Computed values

With r2SCAN+rVV10, we obtain for the (1 3 0) facet of AgHIF (space group Cmc21) a surface formation energy of 0.2 J/m^2. With hybrid DFT (HSE06), we obtain for Mg2SiO4 (space group Fd-3m) a theoretical Eg (direct) of 7.07 eV. Measurements on Mg2SiO4 (forsterite, Pnma) find a band gap of 8.7 eV (300 K, normal-incidence specular reflectance). With DFT (r2SCAN), we obtain for O as a dilute alloying solute in CaY4N4 (space group P2/m) a solution energy of O on the N site of -8.15 eV, an enthalpy of solution of O substituting for N at the solubility limit of -1.21 eV and an O_N defect relaxation volume ΔV_rel of -4.3 Å^3. Calculations on Sc2Ge2Te5 (space group P-3m1) with G0W0 with spin-orbit coupling yield a theoretical Eg of 0.9 eV. Calculations on the (1 0 -1) facet of Hf4Ge7MoF32 (space group Pm) with r2SCAN+rVV10 yield a surface formation energy of 0.2 J/m^2. Calculations on RbNa2Cu3P2 (space group R-3m) with DFT (r2SCAN) yield a theoretical Eg (direct) of 0.70 eV. Calculations on LiBiMgMoO6 (space group Pnma) with hybrid DFT (HSE06) yield a theoretical Eg of 4.4 eV. Calculations on Li59RhNb12O60 (space group P2/m) with DFT (r2SCAN) yield an E_form of -2.4 eV atom⁻¹.